With PBEsol, we obtain for a neutral vacancy on the Ca sublattice in cubic CaLa2O4 (Fd-3m, #227) (28-site supercell) a mean outward NN displacement Δr around the defect of 0.289 Å and a largest displacement magnitude among host-lattice atoms of 0.299 Å. With HSE12s, we obtain for a slab cut parallel to the (100) plane of Ta2WB2 (thickness ≈ 12 Å, indices referred to the ordered cell, Mo substituted for the outermost Ta) a computed band gap of 0.00 eV. With PBEsol, we obtain for tetragonal ZrTiZnGa (I-4m2, #119) a density of states within about 0.4 eV of the Fermi energy of 0.763 states/eV per atom. Calculations on monoclinic ordered Ta0.75Nb0.25W2 (Cm, #8) with PBEsol yield a V/N of 16.2 Å^3/atom. With r2SCAN, we obtain for trigonal Na6OTe2(10-10) (P-3m1, #164) (5.9 Å thin film) a computed band gap of 1.25 eV. Calculations on Sb on the Mg site in orthorhombic MgAl2O4 (Cmcm, #63) (1 out of 10) with DD-r2SCANH yield a computed highest occupied to lowest unoccupied eigenvalue gap of 3.570 eV, a total spin magnetic moment of the cell of 1 μ_B and a largest single-site spin moment (m_max) of 0.213 μ_B. With PBEsol, we obtain for monoclinic HfTiMo2N4 (C2/m, #12) a V/N of 10.2 Å^3/atom. Calculations on S on the I site in monoclinic Sr2ZnO2I2 (C2/m, #12) (1 out of 12) with r2SCAN+D3(BJ)-ATM yield a total spin magnetic moment of the cell of 1 μ_B and a largest single-site spin moment (m_max) of 0.508 μ_B. With HSE06, we obtain for Hf5Co2Pt (Fmmm) (remark: doubtful: it relaxed to a cell whose proportions differ from the given one's by over 8%) a density of states within about 0.4 eV of the Fermi energy of 0.697 states/eV per atom. With RPA@r2SCAN, we obtain for trigonal AsP2S6 (P-31m, #162) an E_form of -0.06 eV/atom. With PBEsol, we obtain for a neutral Si vacancy (site 3 of 5) in Ge4Si7C (R3) (24-atom cell, from the pure elements) a ΔEf of 1.78 eV. With mBEEF, we obtain for Ge on the Ga site in orthorhombic TiPt2Ga (Pmmn, #59) (1 out of 8) a density of states within about 0.4 eV of the Fermi energy of 0.515 states/eV per atom. Calculations on Zr2RhAu6 (C2/m) with HSE06 (remark: doubtful: it includes the strain energy of another functional's geometry) yield an E_form of -0.49 eV/atom. With rVV10, we obtain for hexagonal ordered NbSe1.5Te0.5 (P-6m2, #187) a density of states within about 0.4 eV of the Fermi energy of 0.824 states/eV per atom. With HSE06, we obtain for Cu on the Si site in tetragonal LaPd2Al4Si (P4/nmm, #129) (1 out of 4) a density of states within about 0.4 eV of the Fermi energy of 0.329 states/eV per atom. Calculations on Si on the Bi site in rhombohedral In3Bi3Se8 (R-3m, #166) (1 out of 6) with PBEsol yield a density of states within about 0.4 eV of the Fermi energy of 0.232 states/eV per atom. Calculations on orthorhombic MnCo2(001) (Cmcm, #63) (9.7 Å thin film) with PBEsol (remark: doubtful) yield an average nearest-neighbor distance of 2.375 Å, a film thickness (nucleus to nucleus) of 7.803 Å and a minimum nearest-neighbour distance of 2.357 Å. Calculations on the (100) surface of Li5CuO4 (P-1) (13.2 Å film) with HSE06 yield a computed Eg^dir of 2.822 eV. Calculations on the (11-20) surface of Sb4Te3 (R-3m) (4.3 Å film) with r2SCAN yield an average nearest-neighbor distance of 2.859 Å, a film thickness (nucleus to nucleus) of 2.389 Å and a minimum nearest-neighbour distance of 2.806 Å. Calculations on Hf on the La site in cubic LaYZnAl (F-43m, #216) (1 out of 8) with AM05 yield a density of states within about 0.4 eV of the Fermi energy of 0.758 states/eV per atom. Calculations on tetragonal NbAsO5(100) (P4/n, #85) (13.2 Å thin film) with MS0 yield a CBM depth below vacuum of 5.10 eV. Calculations on a neutral vacancy on the Ti sublattice (site 3 of 3) in monoclinic TaTi5O12 (C2/m, #12) (36-site supercell) with HSE06 (remark: doubtful: the run may have ended in a false, metastable or unconverged electronic or spin state) yield a density of states within about 0.4 eV of the Fermi energy of 0.245 states/eV per atom. Calculations on neutral interstitial Xe in hexagonal Y8Te (P-62m, #189) (27-site supercell) with PBEsol yield a density of states within about 0.4 eV of the Fermi energy of 1.179 states/eV per atom. Calculations on a neutral vacancy on the Li sublattice in trigonal NaLiSiH6 (P312, #149) (72-site supercell) with HSE06 yield a computed maximum bandgap in the neighbourhood of the Fermi energy of 2.904 eV, a computed highest occupied to lowest unoccupied eigenvalue gap of 0.000 eV, a total spin magnetic moment of the cell of 1 μ_B and a largest single-site spin moment (m_max) of 0.046 μ_B.